Simulation summary

The 189Os nuclear gamma resonance (NGR) spectrum of Os2PrSi2 in I4/mmm was studied in r²SCAN, where its Os isomer shift relative to a ¹⁸⁹Ir source equals 0.19 mm/s, its nuclear quadrupole coupling constant of osmium equals 13.47 mm/s, its Vzz at the Os nucleus equals 18.9 ×10²¹ V/m² and its osmium electric field gradient (EFG) asymmetry parameter equals 0.00.
Within r²SCAN, the 193Ir nuclear gamma resonance (NGR) spectrum of CuIr2La5 in I4/mcm is found to have a nuclear quadrupole splitting of Ir of -1.79 mm/s, a Vzz at the Ir nucleus of -10.7 ×10²¹ V/m² and an iridium electric field gradient (EFG) asymmetry parameter of 0.73.
a film of SiO2 (001) (I-42d) on BAs (110) (F-43m) was studied in r2SCAN+rVV10, where its W_sep equals 0.95 J/m^2.
Hole carriers in Ca(HF2)2 (calcium hydrogen difluoride) in Fddd was studied in HSE06 + SOC (remark: The holes are so heavy that they may hop rather than move in bands, which the calculation assumes), where its thermoelectric power at 600 K and a carrier density of 1e+18 cm⁻³ equals 864 uV/K, its thermoelectric power at 600 K and a carrier density of 1e+19 cm⁻³ equals 666 uV/K, its thermoelectric power at 600 K and a carrier density of 1e+20 cm⁻³ equals 468 uV/K and its thermoelectric power at 600 K and a carrier density of 1e+21 cm⁻³ equals 277 uV/K.
Within HSE, VCsS3 in P-1 is found to have a theoretical smallest direct gap of 1.59 eV.
Within r²SCAN, AuNiNbTi in P4mm is found to have a Vzz at the Au nucleus of -17.9 ×10²¹ V/m², a gold electric field gradient (EFG) asymmetry parameter of 0.00, an absolute value of eQV_zz/h at the gold nucleus of 237 MHz and a highest-frequency Au NQR line of 118 MHz.
A vanadium interstitial in tetragonal scheelite bismuth vanadate in I41/a (at the allowed chemical potentials that minimize its formation energy) was studied in r2SCAN with HSE06 band edges, where its formation energy (charge +1, Fermi level at VBM) equals -0.20 eV.
Within r²SCAN, Au3CuPt in C2/c is found to have a Vzz at the Pt nucleus of -4.81 ×10²¹ V/m² and a platinum electric field gradient (EFG) asymmetry parameter of 0.29.
Within r2SCAN + SOC, Ru2ZnSr3O9 in P-3m1 is found to have a local orbital moment on Ru for spin quantisation along the c axis of -0.017 μ_B and a m_orb(Ru) for M ∥ a of -0.017 μ_B.
Within r²SCAN, Cr on the Zr site in amorphous Zr0.3333O0.6667 (site average) (remark: the same calculation in HSE06 failed its lab check; a learned potential made the glass) is found to have a (0/-) CTL above the VBM of 1.44 eV, a (-/2-) CTL above the VBM of 3.34 eV and a (2+/0) CTL above the VBM of 0.50 eV.
amorphous B24Fe61Zr15 was studied in r²SCAN (remark: a learned potential made the glass; the density missed its lab check), where its mean coordination by solid-angle shells equals 11.840 and its mean bond length by solid-angle shells equals 2.55 Å.
In experiments on Bi2Se3 (R-3m), the band gap is 0.27 eV (tetradymite, 298 K). rhombohedral Bi2Se3 in R-3m was studied in PBE0, where its theoretical energy gap equals 1.80 eV.